At the RPBE//r2SCAN+rVV10 level, the reaction In (adatom) + Ge (top layer) → In (top layer) + Ge (adatom) (an adatom's exchange into the top layer) on clean germanium-terminated silicon (001) surface, 2×1 (2.36 nm² cell) (remark: not checked against measurements; its electronic state is in doubt) shows a ΔE‡ of 1.40 eV and a reverse activation energy of 0.37 eV.
At the PBEsol ΔSCF on r2SCAN+rVV10 geometries level, a surface Ti atom (bonded to 8 Si, and to F of the adsorbate; 0.2 Å above the adsorbate-free surface's top heavy atom) beside reacted octafluorocyclobutane (split into F (on Ti), C4F5 (on Ti) and 2 × F (on Si and Ti)) on bare TiSi₂ (001) substrate (C54 phase) (coverage 0.64 per nm²) (remark: its lab check passed, but had no case like this; the thin slab distorts; the surface is metastable, as it has a lower form; other products may be lower) shows a titanium 2p3/2 core-electron binding energy shift (ΔCEBE) from the same level in the substrate of 1.01 eV.
According to transition-state theory on r2SCAN+rVV10, one N2 molecule in amorphous ZrO2 (at one cell's bottleneck, in a ring of 5 Zr and 5 O atoms, centred 1.2 Å from the nearest atom of the undisturbed glass, closest contact N to O 2.21 Å) (remark: not checked against measurements; a learned potential made the glass; bonds of the glass change; for the intact gas, which may also react with the glass; uncertain by an order of magnitude or more; a real film may be far more permeable) has a log10 P at 25 °C for that cell (dilute-gas permeability P in mol/(m·s·Pa)) of -98.2, a log10 P at 200 °C for that cell (dilute-gas permeability P in mol/(m·s·Pa)) of -67.8 and a log10 P at 400 °C for that cell (dilute-gas permeability P in mol/(m·s·Pa)) of -52.3.
At the r2SCAN level, a Ge dangling bond (backed by three Ge) near the interface of nitrided GeO2 on Ge(001) (0.9 Å into the Ge from interface 2) (remark: one site in one model; shallow levels aren't counted) shows an equilibrium charge state for any Fermi level position in the Ge gap of -1 e.
At the CCSD(T)//ωB97X-D3(BJ) level, Cl⁻ formation from gaseous InH₂Cl by electron-induced ion-pair dissociation, leaving InH₂⁺ (remark: not checked against measurements) shows an E_th (thermochemical, 0 K) of 7.35 eV.
According to HSE06 on r2SCAN+rVV10 geometries, wz-AlN with Sc on 33.3% of all cation sites, added plane by plane to adjacent (0001) layers (stress-free, Al32Sc16N48 cell, uniform polarization reversal through the layered hexagonal structure) has a calculated bandgap (at the transition state) of 3.72 eV.
At the r2SCAN+rVV10 level, aminated monoclinic HfO2(001), with 3.8 bridging NH2 and 3.8 bridging OH per nm², after adsorbing 5.7 HCl per nm² (1.05 nm² cell) (remark: a rebuilt layer, which a real surface needn't reach; from a provisional projection; the starting surface has a lower form) shows an ICOHP(H-N), mean for added H bonded to 1 N of -8.65 eV and an ICOBI_avg (H–N) for added H with 1 H–N bonds of 0.81.
At the ωB97M-V//ωB97X-D3(BJ) level, the gas-phase dissociation IrH(CO)⁺ → IrH + CO⁺ (remark: not checked against measurements; includes a large, rough spin-orbit shift) shows a ΔE of dissociation at 0 K of 8.22 eV.
According to r2SCAN+SOC, BaRh2Ge2 (I4/mmm) (r2SCAN structure) has an average carrier speed at the Fermi level of 6.30 ×10⁵ m/s.
At the transition-state theory on HSE06-D3(BJ)//r2SCAN+rVV10 level, the reaction Si-H* + HfCl4 → Si-HfCl3* + HCl (ligand exchange on a hydrogen-ended surface) on Si(111), with one H on each top Si atom (1.15 nm² cell) (remark: not checked against measurements) shows a log10 of the rate coefficient in s⁻¹ for crossing the barrier out of the adsorbed state at 300 °C of -4.2 and a log10 of the rate coefficient in s⁻¹ for crossing the barrier out of the adsorbed state at 400 °C of -1.7.
According to ωB97M-V/SMD//B3LYP-D4, the first intermediate on the reaction profile for Si-Ge bond breaking in water with HF as the etchant (SiGe represented by the SiF₃-GeH₃ cluster) (3 further explicit waters, etchant at 1 mol/L, associative path; at this point: adduct) has a WBI of the Si–Ge bond to the leaving group of 0.89, a charge of the central Si in Knizia's intrinsic atomic orbital scheme of 1.72 e and a leaving Ge atom charge (IAO) of 0.12 e.
According to optB88-vdW//r2SCAN+rVV10, the reaction [C7H5O]* + MoCl5 → Cl* + [C7H5O]MoCl4* at a full inhibitor layer of benzaldehyde (bound by benzaldehyde → C7H5O* + ½ H2; 2.0 per nm²) on bare tungsten(110) (1.48 nm² cell) (remark: not checked against measurements) has a transition-state energy relative to the separated reactants of -0.90 eV, an activation energy E_a referenced to the adsorbed state of 1.02 eV and a reaction energy from the separated reactants to the adsorbed products of -1.99 eV.
At the ωB97M-V without VV10//ωB97X-D3(BJ) level, gaseous AsCl2(OtBu) (name: (tert-butoxy)dichloroarsine) shows a dipole moment μ of 2.10 D.
According to B2GP-PLYP-D3(BJ)//ωB97X-D3(BJ), gaseous Mo(OMe)4⁻ (quartet, anion of: tetramethoxomolybdenum) (remark: a ground state's spin is unsure) has a ΔE_elec (doublet − quartet) of 0.16 eV.
According to RPBE on r2SCAN+rVV10 geometries, an orthorhombic (Pca2_1) Hf₀.₅Zr₀.₅O₂(001) ferroelectric capacitor with W(110) electrodes at zero bias (8 cation planes thick, ordered alloy, bcc W strained to fit the film, abrupt single-domain model, polarization counted from cubic fluorite, with Ti in place of all the outermost cations at its top interface, at the bottom electrode) (remark: the same calculation in r2SCAN+rVV10 missed its lab check; includes any change in the interface's bonding) has a switching-induced shift of the electron injection barrier (P away from minus toward the electrode) of -0.26 eV.
At the ωB97M-V/C-PCM//B3LYP-D4 with no outer waters level, the aqueous-phase ligand substitution step [Hf(O₂)(OH)₄(H₂O)]²⁻ + H₂O₂ ⇄ [Hf(HO₂)(O₂)(OH)₃(H₂O)]²⁻ + H₂O (ligand, in any protonation state: peroxide) (remark: not checked against measurements, and ωB97M-V/SMD's mean absolute error on binding constants is 8.1 log units) shows a common logarithm of the reaction equilibrium constant at 25 °C of 4.3.